Q: What does PBEsol on r²SCAN+rVV10 geometries give for a freestanding ZrO2 membrane with (001) faces and 5 cation layers, derived from the antipolar orthorhombic Pbca polymorph (pristine surface, indexed using lattice parameters 10.1, 5.3 and 5.1 Å) (remark: not checked against measurements; it may have no barrier to the lower form; only metastable)?
A: The surface energy σ (mean of both faces) is 1.7 J m⁻², the energy difference E − Em (m: bulk monoclinic P21/c phase) is 598.3 meV per cation and the size of the vacuum-level shift from one face to the other is 0.00 eV.

Q: What does LAK ΔSCF on r²SCAN geometries give for a Ga atom (with a share of the trapped electrons; neighbours O at 1.92, 1.92 and 1.99 Å; nearest metal Zn at 2.44 Å; 1.73 Å from the defect) at an O vacancy holding one H (charge -1; as H on metal; the missing O was bonded to 2 In and 1 Ga; nearest metals Zn at 1.6 Å, Ga at 1.7 Å, In at 2.3 Å, In at 2.5 Å and In at 3.7 Å) in In-Ga-Zn oxide (amorphous, 1:2:1 metal atomic ratio) (remark: not checked against measurements; a learned potential made the glass; metals trap two of the electrons, and in HSE06 such forms are almost never as stable as charge +1; without the cell's charged background, about 0.2 eV higher per unit of positive charge)?
A: The Ga 2p binding energy relative to the average for gallium in the defect-free film is -0.72 eV.

Task: estimate the r²SCAN ΔSCF on r²SCAN+rVV10 geometries result for a Cl atom (bonded to Si) of intact adsorbed SiH2Cl2 on bare W(110) surface (areal coverage of 0.88 per square nanometer) (remark: not checked against measurements; at best metastable, as a reacted form is lower).
Answer: BE(Cl 2p3/2) + Φ(adsorbate-free surface) − BE(Cl 2p3/2, Cl bonded to Si in SiH2Cl2 gas) -2.44 eV, Cl 2p3/2 BE shift, initial-state part (adsorbate-free surface WF added, reference: Cl bonded to Si in gas-phase SiH2Cl2) -0.02 eV and Cl 2p3/2 BE shift due to final-state effects, referenced to Cl bound to Si in SiH2Cl2 vapor (WF of the adsorbate-free surface added to the BE) -2.42 eV

Task: estimate the HSE06 on r²SCAN geometries result for an In atom (bonded to 6 O; 2.64 Å from the defect) at interstitial H (charge +1; as a hydroxyl; nearest metals Ga at 2.5 Å, In at 2.6 Å, In at 2.8 Å, In at 3.1 Å and In at 3.3 Å) in amorphous In-Ga-Zn oxide (In:Ga:Zn = 3:2:1) (remark: such values missed their lab check, which had only other elements; a learned potential made the glass).
Answer: QCC C_Q for In-115 -65 MHz

Task: estimate the LC-ωPBE-D3(BJ)/SMD//B3LYP-D4 result for the formation of BF2(OOH) and Si(OH)4 from H2O2 and Si(OH)3(OBF2) in aqueous solution (un-ionized molecules at 1 M in pure water, without explicit solvation) (remark: checked against only a few measurements).
Answer: reaction Gibbs energy ΔrG at 25 °C 14.1 kJ mol⁻¹

Task: estimate the r2SCAN meta-GGA result for tellurium-doped GaP (F-43m) with a dopant concentration of 7.7×10²⁰ atoms/cm³ (3.12% of the phosphorus replaced) (periodically repeated neutral dopants, lattice constants fixed at the undoped r2SCAN values, no SOC) (remark: not checked against measurements).
Answer: free electrons per dopant 1

Task: estimate the r²SCAN-D4//ωB97X-D3(BJ) result for the encounter complex of IrCl(CO)3 and HN(CH3)2 in the gas-phase protolysis yielding Ir(N(CH3)2)(CO)3 and HCl (calculated as a singlet) (remark: not checked against measurements).
Answer: ΔH_298 with respect to the isolated reactants -46.9 kJ mol⁻¹

Task: estimate the optB88-vdW//rev-vdW-DF2 result for the decomposition of chemisorbed or physisorbed CH3C(CH)CH3 to surface-bound CH3C(C)CH3 and H on Al/Ru-terminated RuAl(110) (remark: not checked against measurements).
Answer: surface reaction energy ΔE, each adsorbate in its own cell -0.44 eV

Q: What does RPBE//r²SCAN+rVV10 give for the ligand transfer F* + Al(CH3)3 → CH3* + AlF(CH3)2, which hands CH3 to a top Hf atom (originally bonded to 5 F and 3 O; already with 1 CH3 in place of as many F) on fluorinated monoclinic HfO2(-111), with 18.3 F per nm² (1.31 nm² cell) (remark: not checked against measurements; a surface atom is also pulled from its site; the product has a lower form; the starting surface has a lower form; the surface is metastable, as it has a lower form)?
A: The overall reaction energy, separated reactants to separated products is -0.46 eV and the desorption energy of the product molecule is 0.84 eV.

Task: estimate the PBEsol on r²SCAN geometries result for F on O's site (1.1 Å outside the electrode's outer plane that the polarization points towards; nearest its centre are F at 0.0 Å, Zr at 2.2 Å and Ti at 2.2 Å) in a stack of Hf0.5Zr0.5O2 (orthorhombic) between TiN(111) contacts (remark: atoms' shifts narrowly missed their lab check; one small model of the interface; includes a wider rearrangement of the stack; atoms move off their sites; the stack's own moments are left out).
Answer: defect-induced N 1s core-level binding energy shift (initial-state approximation, single atom at 2.8 Å from the defect centre, lower-valued of 2 groups there) -0.11 eV, initial-state N 1s core-level shift (CLS) in binding energy due to the defect for a single atom at 2.8 Å from its centre (higher in value of 2 inequivalent sites there) -0.04 eV, initial-state O 1s XPS shift produced by the defect at a single atomic site 2.9 Å from its center 0.02 eV, initial-state N 1s XPS shift produced by the defect at a single atomic site 3.0 Å from its center -0.48 eV, defect-induced O 1s core-level binding energy shift (initial-state approximation, single atom at 3.0 Å from the defect centre, lower-valued of 2 groups there) 0.05 eV and initial-state O 1s core-level shift (CLS) in binding energy due to the defect for a single atom at 3.0 Å from its centre (higher in value of 2 inequivalent sites there) 0.23 eV

Task: estimate the rev-vdW-DF2 result for the band of the symmetric C-H stretch of CH3 bonded to Si (3 modes per cell) at the reacting site after the step N-H* + SiMe3(NMe2) → N-SiMe3* + HNMe2 on β-Si3N4(10-10) with NH2 and NH coverages of 4.5 and 4.5 nm⁻² (lateral cell size 1.3 nm²) (remark: not checked against measurements; the product may have lower forms).
Answer: IR band intensity per simulation cell (electric field along the surface normal) 5.6 km/mol

Q: What does PBEsol on rescaled r²SCAN geometries give for a freestanding nanowire (growth direction [110], diameter 0.44 nm) of tetragonal Al3Os2 (I4/mmm) (5 atoms/cell, cell formula Al3Os2, 300 K, I ∥ wire axis) (remark: not checked against measurements; partly reconstructed from the ideal cut)?
A: The ballistic-limit conductance (chemical potential shift Δμ = -0.2 eV) is 2.06 G₀, the ballistic-limit conductance (chemical potential shift Δμ = -0.1 eV) is 1.97 G₀, the ballistic-limit conductance (chemical potential shift Δμ = +0.1 eV) is 2.33 G₀ and the ballistic-limit conductance (chemical potential shift Δμ = +0.2 eV) is 2.34 G₀.